First-principles data

1. orthorhombic intermetallic NbIr in Pmma, orthorhombic, ruthenium-on-niobium substitution (site 2 of 2), 1-in-12 replacement: r²SCAN mean density of states in a window of roughly ±0.4 eV centred on E_F 0.744 states/eV per atom
2. monoclinic TaW2S6 (tantalum tungsten sulfide) in Cm, monoclinic, nitrogen-on-sulfur substitution (site 1 of 6), 1-in-30 replacement: LDA (remark: doubtful: the average over energy may be far from the value at the Fermi level itself, and can even change the other way) mean density of states in a window of roughly ±0.4 eV centred on E_F 0.317 states/eV per atom
3. Fe3S in I-4: HISS mean density of states in a window of roughly ±0.4 eV centred on E_F 0.174 states/eV per atom, spin polarization near the Fermi level -76.16 %, maximum spin magnetic moment on a single atom 3.012 μB
4. trigonal Nb5WC3 (niobium tungsten carbide) in P3m1, trigonal: vdW-DF mean density of states in a window of roughly ±0.4 eV centred on E_F 0.457 states/eV per atom
5. trigonal TaReSi (tantalum rhenium silicide) in P31m, trigonal, neutral antisite rhenium on the silicon sublattice (6-fold site), calculated in a cell of 27 atoms: r²SCAN mean density of states in a window of roughly ±0.4 eV centred on E_F 0.513 states/eV per atom
6. hexagonal V5BGe3 in P63/mcm, hexagonal, chromium-on-vanadium substitution (8-fold site), 1-in-20 replacement: r²SCAN mean density of states in a window of roughly ±0.4 eV centred on E_F 0.727 states/eV per atom
7. triclinic ordered Ba2InTe1.5Se2.5 in P1, triclinic: TASK mean density of states in a window of roughly ±0.4 eV centred on E_F 0.066 states/eV per atom
8. monoclinic PtPd3As (platinum palladium arsenide) in C2/m, monoclinic: GGA-PBEsol mean density of states in a window of roughly ±0.4 eV centred on E_F 0.510 states/eV per atom
9. PdCoSn4 in P4/mmm: r²SCAN mean density of states in a window of roughly ±0.4 eV centred on E_F 0.359 states/eV per atom
10. PtPdNi2Ge4 in Pm, Ga substituting for Pt, 1 in 4: rev-vdW-DF2 mean density of states in a window of roughly ±0.4 eV centred on E_F 0.365 states/eV per atom
11. rhombohedral intermetallic BaSrPtZn in R3m, rhombohedral: r²SCAN mean density of states in a window of roughly ±0.4 eV centred on E_F 0.699 states/eV per atom
12. orthorhombic intermetallic NiPdAuZn in Pmmm, orthorhombic: r²SCAN mean density of states in a window of roughly ±0.4 eV centred on E_F 0.676 states/eV per atom, spin polarization near the Fermi level -56.48 %, Hill shear modulus 55.32 GPa, isotropic Young's modulus in the Voigt–Reuss–Hill (VRH) scheme 149.6 GPa, maximum spin magnetic moment on a single atom 0.546 μB, VRH Poisson's ratio 0.352